Within DFT (r2SCAN), interstitial H in amorphous In-Ga-Sn oxide (In:Ga:Sn = 4:1:1) (remark: a learned potential made the glass; probably too shallow; leaves out levels buried in the valence band) is found to have a standard deviation over sites of the occupied Kohn-Sham level of H, charge -1 of 0.17 eV.